First-principles data

LAK on r²SCAN geometries predicts that an In atom (bonded to 6 O; 2.81 Å from the defect) at interstitial H (charge +1; as a hydroxyl; nearest metals In at 2.8 Å, Zn at 2.8 Å, In at 2.9 Å, Ga at 3.4 Å and In at 3.7 Å) in amorphous In-Ga-Zn oxide (In:Ga:Zn = 10:1:1) (remark: such values missed their lab check, which had only other elements; a learned potential made the glass; includes a lasting rearrangement of the glass) has a quadrupole coupling C_Q of ¹¹⁵In of -236 MHz.

HSE06 on r²SCAN geometries gives an In atom (bonded to 5 O; 3.49 Å from the defect) at an O vacancy with one H 3.9 Å away (charge -1; as H on metal; the missing O was bonded to 2 In and 1 Zn; the metals nearest to the vacant site are Ga at 1.1 Å, Zn at 1.8 Å, Zn at 2.0 Å, In at 3.3 Å and Zn at 3.4 Å) in a-In–Ga–Zn–O with cation ratio In:Ga:Zn = 3:1:1 (remark: such values missed their lab check, which had only other elements; a learned potential made the glass; it may ionize in a larger cell; metals trap two of the electrons, and in HSE06 such forms are almost never as stable as charge +1) a quadrupole coupling C_Q of ¹¹⁵In of 149 MHz.

DFT (r2SCAN) gives an In atom (bonded to 5 O; to 4 O without the defect; 2.72 Å from the defect) at interstitial H (charge -1; as a hydroxyl; nearest metals In at 2.6 Å, In at 2.7 Å, In at 2.7 Å, In at 2.7 Å and In at 2.7 Å) in amorphous In-Ga-Zn oxide (In:Ga:Zn = 4:1:1) (remark: such values missed their lab check, which had only other elements; a learned potential made the glass; the structure isn't a minimum in HSE06; it may ionize in a larger cell; metals trap two of the electrons, and in HSE06 such forms are almost never as stable as charge +1) a quadrupole coupling C_Q of ¹¹⁵In of -239 MHz and a field-gradient asymmetry η of 0.52.

LAK on r²SCAN geometries predicts that an In atom (bonded to 6 O at 2.15 to 2.34 Å) in amorphous In-Ga oxide (In:Ga = 2:1) (defect-free, quenched sample 5) (remark: such values missed their lab check, which had only other elements; a learned potential made the glass; the sign means little, as η is near 1) has a quadrupole coupling C_Q of ¹¹⁵In of 146 MHz.

r²SCAN with semicore states gives an In atom (bonded to 5 O at 2.08 to 2.25 Å) in amorphous InGaO_x (In/Ga = 3/1) (melt-quench model no. 7, without defects) (remark: such values missed their lab check, which had only other elements; a learned potential made the glass) a quadrupole coupling C_Q of ¹¹⁵In of 346 MHz.

LAK on r²SCAN geometries predicts that an In atom (bonded to 5 O; to 6 O without the defect; 2.47 Å from the defect) at an O vacancy holding one H (charge +1; as H on metal; the missing O was bonded to 4 In; nearest metals In at 2.3 Å, In at 2.4 Å, In at 2.5 Å, In at 2.6 Å and In at 3.5 Å) in amorphous In2O3 (remark: such values missed their lab check, which had only other elements; a learned potential made the glass) has a quadrupole coupling C_Q of ¹¹⁵In of 262 MHz.

LAK on r²SCAN geometries predicts that an In atom (bonded to 4 O; to 5 O without the defect; 2.25 Å from the defect) at an O vacancy (charge +2; the missing O was bonded to 4 In; nearest metals In at 2.0 Å, In at 2.3 Å, In at 2.3 Å, In at 2.4 Å and Ga at 3.8 Å) in a-In–Ga–Zn–O with cation ratio In:Ga:Zn = 2:3:1 (remark: such values missed their lab check, which had only other elements; a learned potential made the glass; includes a lasting rearrangement of the glass) has a quadrupole coupling C_Q of ¹¹⁵In of -261 MHz.

DFT (r2SCAN) predicts that an In atom (bonded to 5 O; 3.33 Å from the defect) at interstitial H (charge -1; as H on metal; nearest metals Zn at 1.7 Å, In at 2.0 Å, Zn at 2.5 Å, In at 3.1 Å and In at 3.3 Å) in amorphous InZnO_x (In/Zn = 2/1) (remark: such values missed their lab check, which had only other elements; a learned potential made the glass; usually not the lowest form at this charge; includes a lasting rearrangement of the glass; the sign means little, as η is near 1) has a quadrupole coupling C_Q of ¹¹⁵In of -166 MHz and a field-gradient asymmetry η of 0.97.

HSE06 on r²SCAN geometries gives an In atom (bonded to 5 O and 1 H; to 5 O without the defect; 2.27 Å from the defect) at interstitial H (charge -1; as H on metal; nearest metals Zn at 1.7 Å, Zn at 1.9 Å, In at 2.3 Å, Zn at 2.5 Å and Zn at 3.1 Å) in a-In–Ga–Zn–O with cation ratio In:Ga:Zn = 5:1:6 (remark: such values missed their lab check, which had only other elements; a learned potential made the glass; usually not the lowest form at this charge; includes a lasting rearrangement of the glass) a quadrupole coupling C_Q of ¹¹⁵In of 284 MHz.

HSE06 on r²SCAN geometries gives an In atom (bonded to 5 O and 1 H; to 6 O without the defect; 2.07 Å from the defect) at an O vacancy holding two H (charge 0; as two H on metals; the missing O was bonded to 2 In, 1 Ga and 1 Zn; nearest metals In at 2.0 Å, Ga at 2.3 Å, Zn at 2.6 Å, In at 2.6 Å and Zn at 3.5 Å) in low-density a-InGaZnO4 (ρ = 4.75 g/cm³) (remark: such values missed their lab check, which had only other elements; a learned potential made the glass; includes a lasting rearrangement of the glass) a quadrupole coupling C_Q of ¹¹⁵In of 194 MHz.

LAK on r²SCAN geometries gives an In atom (bonded to 6 O; 3.34 Å from the defect) at interstitial H (charge -1; as H on metal; nearest metals Zn at 1.6 Å, Zn at 1.8 Å, Zn at 2.9 Å, In at 3.3 Å and Ga at 3.5 Å) in a-In–Ga–Zn–O with cation ratio In:Ga:Zn = 1:2:1 (remark: such values missed their lab check, which had only other elements; a learned potential made the glass; usually not the lowest form at this charge; includes a lasting rearrangement of the glass) a quadrupole coupling C_Q of ¹¹⁵In of -276 MHz.

HSE06 on r²SCAN geometries gives an In atom (bonded to 4 O; to 5 O without the defect; 2.14 Å from the defect) at an O vacancy (charge 0; the missing O was bonded to 1 In and 3 Zn; nearest metals Zn at 1.5 Å, Zn at 1.5 Å, In at 2.1 Å, Zn at 2.5 Å and Zn at 3.0 Å) in amorphous InZnO_x (In/Zn = 1/3) (remark: such values missed their lab check, which had only other elements; a learned potential made the glass; it may ionize in a larger cell; the sign means little, as η is near 1) a quadrupole coupling C_Q of ¹¹⁵In of -175 MHz.

r²SCAN with semicore states predicts that an In atom (bonded to 5 O at 2.06 to 2.25 Å) in amorphous In-Zn oxide (In:Zn = 5:1) (defect-free, quenched sample 4) (remark: such values missed their lab check, which had only other elements; a learned potential made the glass) has a quadrupole coupling C_Q of ¹¹⁵In of -261 MHz.

HSE06 on r²SCAN geometries predicts that an In atom (bonded to 5 O; to 6 O without the defect; 2.22 Å from the defect) at an O vacancy (charge +2; the missing O was bonded to 1 In and 2 Ga; nearest metals Ga at 2.0 Å, Ga at 2.1 Å, In at 2.2 Å, Ga at 3.3 Å and Ga at 3.5 Å) in amorphous In-Ga oxide (In:Ga = 1:2) (remark: such values missed their lab check, which had only other elements; a learned potential made the glass) has a quadrupole coupling C_Q of ¹¹⁵In of -220 MHz.

LAK on r²SCAN geometries predicts that an In atom (bonded to 6 O; 2.72 Å from the defect) at an O vacancy holding two H (charge +2; as one H on metal and a hydroxyl; the missing O was bonded to 3 In and 1 Zn; nearest metals Zn at 1.8 Å, In at 2.2 Å, In at 2.3 Å, In at 2.8 Å and In at 3.0 Å) in amorphous InZnO_x (In/Zn = 1/1) (remark: such values missed their lab check, which had only other elements; a learned potential made the glass) has a quadrupole coupling C_Q of ¹¹⁵In of -170 MHz.

HSE06 on r²SCAN geometries gives an In atom (bonded to 5 O and 1 H; to 6 O without the defect; 2.28 Å from the defect) at an O vacancy holding one H (charge +1; as H on metal; the missing O was bonded to 2 In and 1 Ga; nearest metals Ga at 1.7 Å, In at 2.2 Å, In at 2.3 Å, In at 3.6 Å and In at 3.7 Å) in amorphous InGaO_x (In/Ga = 1/1) (remark: such values missed their lab check, which had only other elements; a learned potential made the glass) a quadrupole coupling C_Q of ¹¹⁵In of -292 MHz.

LAK on r²SCAN geometries gives an In atom (bonded to 5 O at 2.04 to 2.30 Å) in amorphous In-Ga-Zn oxide (In:Ga:Zn = 2:1:2) (defect-free, quenched sample 5) (remark: such values missed their lab check, which had only other elements; a learned potential made the glass; the sign means little, as η is near 1) a quadrupole coupling C_Q of ¹¹⁵In of -245 MHz.

LAK on r²SCAN geometries predicts that an In atom (bonded to 6 O at 2.15 to 2.28 Å) in a-In–Ga–Zn–O with cation ratio In:Ga:Zn = 1:4:1 (melt-quench model no. 4, without defects) (remark: such values missed their lab check, which had only other elements; a learned potential made the glass) has a quadrupole coupling C_Q of ¹¹⁵In of 70 MHz.

DFT (r2SCAN) predicts that an In atom (bonded to 6 O; 3.84 Å from the defect) at an O vacancy (charge 0; the missing O was bonded to 2 In and 2 Zn; nearest metals Zn at 2.1 Å, Zn at 2.2 Å, In at 2.3 Å, In at 2.6 Å and Zn at 3.3 Å) in amorphous InZnO_x (In/Zn = 1/2) (remark: such values missed their lab check, which had only other elements; a learned potential made the glass) has a quadrupole coupling C_Q of ¹¹⁵In of 133 MHz and a field-gradient asymmetry η of 0.85.

DFT (r2SCAN) predicts that an In atom (bonded to 6 O; 2.83 Å from the defect) at interstitial H (charge +1; as a hydroxyl; nearest metals Ga at 2.3 Å, Zn at 2.4 Å, Zn at 2.4 Å, Ga at 2.7 Å and Zn at 2.7 Å) in a-In–Ga–Zn–O with cation ratio In:Ga:Zn = 1:3:2 (remark: such values missed their lab check, which had only other elements; a learned potential made the glass) has a quadrupole coupling C_Q of ¹¹⁵In of -263 MHz and a field-gradient asymmetry η of 0.78.

LAK on r²SCAN geometries gives an In atom (bonded to 5 O and 1 H; to 6 O without the defect; 1.93 Å from the defect) at an O vacancy holding two H (charge 0; as two H on metals; the missing O was bonded to 1 In and 2 Ga; nearest metals Ga at 1.6 Å, Ga at 2.1 Å, In at 2.4 Å, Ga at 3.2 Å and Ga at 3.6 Å) in amorphous InGaO_x (In/Ga = 1/5) (remark: such values missed their lab check, which had only other elements; a learned potential made the glass; the sign means little, as η is near 1) a quadrupole coupling C_Q of ¹¹⁵In of -200 MHz.

LAK on r²SCAN geometries gives an In atom (neighbours O at 2.04, 2.10, 2.10 and 2.23 Å; H at 1.89 Å; nearest metal In at 3.14 Å; 1.89 Å from the defect) at an O vacancy holding one H (charge +1; as H on metal; the missing O was bonded to 4 In; nearest metals In at 2.0 Å, In at 2.2 Å, In at 2.2 Å, In at 2.3 Å and Ga at 3.3 Å) in a-In–Ga–Zn–O with cation ratio In:Ga:Zn = 3:2:1 (remark: such values missed their lab check, which had only other elements; a learned potential made the glass) a quadrupole coupling C_Q of ¹¹⁵In of 164 MHz and a field-gradient asymmetry η of 0.71.

HSE06 on r²SCAN geometries predicts that an In atom (bonded to 6 O; 3.91 Å from the defect) at an O vacancy (charge +2; the missing O was bonded to 2 In and 2 Zn; nearest metals In at 2.4 Å, In at 2.4 Å, Zn at 2.6 Å, Zn at 3.4 Å and Zn at 3.5 Å) in amorphous In-Ga-Zn oxide (In:Ga:Zn = 2:1:3) (remark: such values missed their lab check, which had only other elements; a learned potential made the glass) has a quadrupole coupling C_Q of ¹¹⁵In of 173 MHz.